Calculated properties

Compound, Symmetry, Case, Method, Remark, Result
nickel monosilicide, -, "(100)-oriented film, approximately 8 Å thick", DFT-LDA, -, work function φ 4.87 eV
willemite-II silicon nitride, -, "Al(Si) center, 1 out of 24", SevenNet-l3i5 (machine-learned potential), -, substitutional energy 0.18 eV
Zn₃F₂Br₄, "I4/mmm, No. 139", -, GGA-PBEsol, -, calculated density 4.261 g/cm^3; mean nearest-neighbor separation 2.231 Å; a-axis lattice constant 7.469 Å; c-axis lattice parameter 7.737 Å; average distance d_avg from Zn to the 2 nearest atoms 2.113 Å
Ga₆Te₃Se₂S, -, atomically thin sheet, HSE06@PBE, doubtful, ionization potential 5.96 eV
ordered Hf₀.₅Zr₀.₅O₂(001), "P2₁/c, No. 14", 10.8 Å thick film, SCAN, -, ionization potential 6.85 eV
ordered Ge₀.₅Si₂.₅N₄, "Pm, No. 6", "C(N) center (site 7 of 8), 1 out of 16", r2SCAN meta-GGA, -, a-axis lattice constant 7.695 Å; lattice constant b 2.952 Å; c-axis lattice parameter 7.683 Å; average nearest-neighbor distance at the 3-coordinate dopant site 1.821 Å; relative change in mean atomic volume 1.345 %
bismuth selenochloride(001), "Pnma, No. 62", 15.0 Å thick film, AM05, -, ionization potential 5.84 eV
Mo3WTe8, -, sheet, GGA-PBEsol, -, CBM depth below vacuum 3.71 eV